With rev-vdW-DF2, we obtain for WF₆ on the bare TaC(100) surface (intact molecule, surface coverage 0.78 nm^-2) a shortest W_ads–C_surf bond distance of 2.08 Å.